Calculated properties

We ran PBEsol on r2SCAN+rVV10 geometries on a Wulff-shaped particle of tetragonal (P42/nmc) HfO2 (bare, from bulk and surface energies alone) (remark: the same calculation in r2SCAN+rVV10 missed its lab check; rough under about 2 nm) and found that its equivalent sphere diameter below which it is more stable than the monoclinic (P21/c) phase (at that phase's density) is 0.86 nm.
When a Wulff-shaped particle of cubic (Fm-3m) ZrO2 (bare, from bulk and surface energies alone) is calculated with one-shot HSE06 on r2SCAN+rVV10 orbitals and geometries (remark: the same calculation in r2SCAN+rVV10 missed its lab check; rests on films that keep their phase only while their symmetry is held; rough under about 2 nm), the equivalent sphere diameter below which it is more stable than the monoclinic (P21/c) phase (at that phase's density) is 1.6 nm.